First-principles data

Calculations on the surface reaction HF(a) → F(a) + H(a) over Al-terminated Al3Ta(110) precovered by F at 17.2 per nm² (1.4 nm² cell) with harmonic transition-state theory on r2SCAN+rVV10//rev-vdW-DF2 (remark: the same calculation in rev-vdW-DF2 missed its lab check on clean surfaces' barriers; the surface itself rearranges; the layer rearranges into a lower form than its reference; the layer has a lower arrangement that the search missed; counts from the reactant's rearranged layer; the top may be too high, as its layer is in a higher form than the reactant's; may include a further rebuilding of the surface; the layer is metastable) yield a log10 of the forward rate constant in s⁻¹ (200 °C) of -0.2, a log10 of the forward rate constant in s⁻¹ (300 °C) of 2.1, a log10 of the forward rate constant in s⁻¹ (400 °C) of 3.8 and a log10 of the backward rate constant in s⁻¹ (300 °C, per site at unit coverages) of -8.4.
Calculations on F on O's site next to Zr on La's site in hexagonal La2O3 in P-3m1 (charge -1, spin 1/2, on the O site with 6 La at a mean 2.73 Å, about C1 symmetry, nucleus: La with 7 O at 2.40 to 3.01 Å, 3.74 Å from the atom with the most spin) with r2SCAN on HSE06 geometries (remark: the cell is far too small for this state; the isotropic part lacks core polarization) yield an isotropic ¹³⁹La hyperfine coupling a of 23.1 MHz and an axial ¹³⁹La hyperfine coupling b (A∥ = a + 2b) of 8.24 MHz.